polar Pca2_1 Hf0.5Zr0.5O2(111) slab between the (0001) faces of two ruthenium electrodes shorted together, 6 cation planes thick, ordered alloy, hcp Ru strained to fit the film, abrupt single-domain model, polarization counted from cubic fluorite, with 1 O removed for each outermost cation at its top interface, polarized toward the top interface, planes counted from the interface that the polarization points away from by r2SCAN+rVV10 (remark: not checked against measurements) → density of states at the Fermi level in cation plane 1 0.096 per eV per cation, density of states at the Fermi level in cation plane 2 0.0057 per eV per cation, density of states at the Fermi level in cation plane 3 0.00032 per eV per cation, density of states at the Fermi level in cation plane 4 0.00075 per eV per cation, density of states at the Fermi level in cation plane 5 0.017 per eV per cation, density of states at the Fermi level in cation plane 6 0.25 per eV per cation
tetragonal (P4mm) PbTiO3(001) sandwiched between short-circuited Pt(001) electrodes, 17 cation planes thick, ending in TiO2, at -1% biaxial strain, fcc Pt strained to fit the film, abrupt single-domain model, planes counted from the interface that the polarization points away from by r2SCAN+rVV10 (remark: not checked against measurements) → density of states at the Fermi level in cation plane 1 0.038 per eV per cation, density of states at the Fermi level in cation plane 2 0.0028 per eV per cation, density of states at the Fermi level in cation plane 3 0.00065 per eV per cation, density of states at the Fermi level in cation plane 4 3.5e-05 per eV per cation, density of states at the Fermi level in cation plane 5 1.3e-05 per eV per cation, density of states at the Fermi level in cation plane 6 1.5e-06 per eV per cation
shorted MIM structure with ruthenium-terminated RuAl(001) plates and a (001)-oriented P4mm PbTiO3 insulator, 17 cation planes thick, ending in TiO2, CsCl-type RuAl strained to fit the film, abrupt single-domain model, planes counted from the interface that the polarization points away from by r2SCAN+rVV10 (remark: not checked against measurements; the electrode is strained by up to 8.0%) → density of states at the Fermi level in cation plane 1 0.15 per eV per cation, density of states at the Fermi level in cation plane 2 0.0066 per eV per cation, density of states at the Fermi level in cation plane 3 0.0032 per eV per cation, density of states at the Fermi level in cation plane 4 0.00017 per eV per cation, density of states at the Fermi level in cation plane 5 8.3e-05 per eV per cation, density of states at the Fermi level in cation plane 6 5.2e-06 per eV per cation
(001)-oriented SrRuO3/P4mm-BaTiO3/SrRuO3 heterostructure with SrO-terminated electrodes under short-circuit boundary conditions, 17 cation planes thick, ending in TiO2, cubic perovskite SrRuO3 strained to fit the film, abrupt single-domain model, with Zr in place of all the outermost cations at its top interface, polarized away from the top interface, planes counted from the interface that the polarization points away from by r2SCAN+rVV10 (remark: not checked against measurements) → density of states at the Fermi level in cation plane 1 0.013 per eV per cation, density of states at the Fermi level in cation plane 2 0.00076 per eV per cation, density of states at the Fermi level in cation plane 3 0.00050 per eV per cation, density of states at the Fermi level in cation plane 4 1.2e-05 per eV per cation, density of states at the Fermi level in cation plane 5 2.4e-05 per eV per cation, density of states at the Fermi level in cation plane 6 4.1e-07 per eV per cation
(0001)-oriented wurtzite Al0.67Sc0.33N between shorted (110)-oriented molybdenum electrodes, 10 cation planes thick, ordered alloy with zigzag chains of the rarer cation, bcc Mo strained to fit the film, abrupt single-domain model, planes counted from the interface that the polarization points away from by r2SCAN+rVV10 (remark: not checked against measurements) → density of states at the Fermi level in cation plane 1 0.042 per eV per cation, density of states at the Fermi level in cation plane 2 0.0046 per eV per cation, density of states at the Fermi level in cation plane 3 0.00060 per eV per cation, density of states at the Fermi level in cation plane 4 7.1e-05 per eV per cation, density of states at the Fermi level in cation plane 5 1.7e-05 per eV per cation, density of states at the Fermi level in cation plane 6 3.1e-05 per eV per cation
(001)-oriented SrRuO3/P4mm-PbTiO3/SrRuO3 heterostructure with RuO2-terminated electrodes under short-circuit boundary conditions, 17 cation planes thick, ending in PbO, cubic perovskite SrRuO3 strained to fit the film, abrupt single-domain model, with Sr in place of all the outermost cations at its top interface, polarized toward the top interface, planes counted from the interface that the polarization points away from by r2SCAN+rVV10 (remark: not checked against measurements) → density of states at the Fermi level in cation plane 1 0.034 per eV per cation, density of states at the Fermi level in cation plane 2 0.012 per eV per cation, density of states at the Fermi level in cation plane 3 0.0015 per eV per cation, density of states at the Fermi level in cation plane 4 0.00046 per eV per cation, density of states at the Fermi level in cation plane 5 3.6e-05 per eV per cation, density of states at the Fermi level in cation plane 6 1.9e-05 per eV per cation
polar Pca2_1 Hf0.5Zr0.5O2(001) slab between the (110) faces of two platinum electrodes shorted together, 8 cation planes thick, ordered alloy, fcc Pt strained to fit the film, abrupt single-domain model, polarization counted from cubic fluorite, polarized from bottom to top, with one O moved from the film's outermost layer into the electrode at the bottom interface, one per 79 Å², neutral cell, planes counted from the interface that the polarization points away from by r2SCAN+rVV10 (remark: not checked against measurements; the electrode is strained by up to 5.7%; an electrode reconstructed; the defect is spread over several sites) → density of states at the Fermi level in cation plane 1 0.035 per eV per cation, density of states at the Fermi level in cation plane 2 0.0024 per eV per cation, density of states at the Fermi level in cation plane 3 0.00018 per eV per cation, density of states at the Fermi level in cation plane 4 1.3e-05 per eV per cation, density of states at the Fermi level in cation plane 5 2.2e-05 per eV per cation, density of states at the Fermi level in cation plane 6 0.00028 per eV per cation